At the PBEsol level, a neutral Zn monovacancy (6-fold site) in Ti₃Zn₃N [Fd3̄m] (28 atoms per supercell, pure elements as reference) shows a formation energy of 1.70 eV. According to PBEsol, a neutral Ti monovacancy in rhombohedral BaTiO₃ (referenced to the elemental phases, 35 atoms per supercell, biaxial ε_∥ = -1.6% in (0001)) (remark: doubtful: it includes the strain energy of another functional's geometry) has a formation energy of 14.14 eV. According to rSCAN, neutral Zn on the Cd site in Mg₄CdZnO₆ [P3̄m1] (48 atoms per supercell, pure elements as reference) (remark: doubtful: it includes the strain energy of another functional's geometry) has a formation energy of -0.57 eV. At the MACE-MPA-0+D3(BJ) (machine-learned potential) level, a neutral Al-on-As antisite (next to 3 Al and 1 Ga) in GaAl2PAs2 [P3m1] (under +1.5% of biaxial strain in the (0001) plane (on the ordered crystal's own axes), 24-atom cell, from the pure elements) shows a formation energy of 2.34 eV. According to rev-vdW-DF2, neutral interstitial W in WSeTe [P6̄m2] (24 atoms per supercell, pure elements as reference) has a formation energy of 4.35 eV. At the PBE level, a neutral Ta monovacancy in a sheet of TaMoSe₄ (36 atoms per supercell, pure elements as reference) shows a formation energy of 5.05 eV. According to r²SCAN, a neutral Ge monovacancy in Si₄C₃Ge [Amm2] (32 atoms per supercell, pure elements as reference) has a formation energy of -0.78 eV. At the SevenNet-l3i5 (machine-learned potential) level, a neutral As vacancy in Ga3AlP3As [R3m] (32-atom cell, from the pure elements) shows a formation energy of 2.83 eV. According to PBE, neutral S on the Pt site in a sheet of PtS₂ (+2% in-plane biaxial strain, 36-atom supercell, S-rich conditions) (remark: doubtful: it includes the strain energy of another functional's geometry) has a formation energy of 1.61 eV. At the LDA level, a neutral Si monovacancy (next to 4 Si) in GeSi₃ [P3m1] (Si-rich environment, 72 atoms per supercell) (remark: doubtful: it includes the strain energy of another functional's geometry) shows a formation energy of 2.48 eV. In experiments on Al (fcc, Fm-3m), the vacancy formation energy is 0.66 eV (quenching). At the EAM (force field) level, a neutral monovacancy in hcp Al [P6₃/mmc] (referenced to the elemental phases, 36 atoms per supercell, biaxial ε_∥ = -2.4% in (0001)) shows a formation energy of 0.77 eV. According to PET-OMat-S (machine-learned potential), neutral Ga on the P site in GaAlNP [R3m] (28 atoms per supercell, pure elements as reference) has a formation energy of 2.27 eV. According to PBE, neutral Hf on the Zr site in HfZr [P6̄m2] (Zr-rich environment, 36 atoms per supercell) (remark: doubtful: it includes the strain energy of another functional's geometry) has a formation energy of -0.01 eV. At the vdW-DF2 level, a neutral N monovacancy in ZrTaCN [R3m] (28 atoms per supercell, pure elements as reference) (remark: doubtful: it includes the strain energy of another functional's geometry) shows a formation energy of 2.67 eV. At the AM05 level, a neutral Cu interstitial in InGaAl2N4 [Pm] (32-atom cell, from the pure elements) (remark: doubtful: it includes the strain energy of another functional's geometry) shows a formation energy of 4.97 eV. At the PBEsol level, a neutral C interstitial in NbW2C2N [P3m1] (24-atom cell, from the pure elements) (remark: doubtful: it includes the strain energy of another functional's geometry) shows a formation energy of 4.39 eV. According to RPBE, a neutral N monovacancy (site 5 of 8) in Hf₂ZrSn₃N₈ [P1] (28 atoms per supercell, pure elements as reference) (remark: doubtful: it includes the strain energy of another functional's geometry) has a formation energy of 0.91 eV. According to MACE-MPA-0 (machine-learned potential), neutral Al on the Ga site in InGaAl₂O₆ [R3] (40 atoms per supercell, pure elements as reference) has a formation energy of -2.84 eV. According to LDA, a neutral P monovacancy (next to 3 Al and 1 Ga) in GaAl₆BP₈ [P4̄2m] (32 atoms per supercell, pure elements as reference) (remark: doubtful: it includes the strain energy of another functional's geometry) has a formation energy of 3.95 eV. According to PET-MAD-S 1.6 (machine-learned potential), a neutral Sn monovacancy in NbSnS₂ [P6₃/mmc] (32 atoms per supercell, pure elements as reference) has a formation energy of 0.76 eV. According to TPSS, a neutral Sb monovacancy (site 2 of 2) in In₅P₃Sb₂ [Cm] (30 atoms per supercell, pure elements as reference) (remark: doubtful: it includes the strain energy of another functional's geometry) has a formation energy of 1.62 eV. At the PET-OMat-S (machine-learned potential) level, a neutral Ge monovacancy (site 2 of 2) in CdZnGe₂O₆ [R3] (40 atoms per supercell, pure elements as reference) shows a formation energy of 9.22 eV. At the r²SCAN level, a neutral Nd monovacancy in a sheet of NdLaTe₆ (32 atoms per supercell, pure elements as reference) (remark: doubtful: it includes the strain energy of another functional's geometry) shows a formation energy of 7.44 eV. At the r2SCAN+D3(BJ) level, neutral Al on the P site (site 2 of 2) in Al₃AsP₂ [P3m1] (24 atoms per supercell, pure elements as reference) (remark: doubtful: it includes the strain energy of another functional's geometry) shows a formation energy of 4.43 eV. At the WC level, a neutral Pb monovacancy (site 6 of 6) in Pb₂SeTe [P1] (24 atoms per supercell, pure elements as reference) (remark: doubtful: it includes the strain energy of another functional's geometry) shows a formation energy of 2.21 eV. At the LDA level, a neutral Al monovacancy (site 4 of 7) in Al₇P₆As [Cm] (42 atoms per supercell, pure elements as reference) (remark: doubtful: it includes the strain energy of another functional's geometry) shows a formation energy of 5.00 eV. According to PBE, neutral As on the P site (site 2 of 3) in In₅P₃AsSb [Cm] (30 atoms per supercell, pure elements as reference) has a formation energy of -0.05 eV. At the SevenNet-l3i5 (machine-learned potential) level, neutral interstitial F in In₂AlP₃ [P3m1] (24 atoms per supercell, pure elements as reference) shows a formation energy of -2.81 eV. According to MACE-MPA-0 (machine-learned potential), neutral interstitial Cu in chalcopyrite CuGaSe₂ [I4̄2d] (32 atoms per supercell, pure elements as reference) has a formation energy of 1.25 eV. According to r²SCAN, neutral interstitial In in InAlS₃ [P6₃/mmc] (30 atoms per supercell, pure elements as reference) (remark: doubtful: it includes the strain energy of another functional's geometry) has a formation energy of 3.21 eV. According to PBEsol, a neutral Zn monovacancy (next to 3 S and 1 Se) in Zn₂SSe [P3m1] (36 atoms per supercell, pure elements as reference) has a formation energy of 3.51 eV. According to PBE, neutral Ge on the Mg site (site 1 of 2) in Mg₂GeSiO₆ [R3] (40 atoms per supercell, pure elements as reference) has a formation energy of 5.28 eV.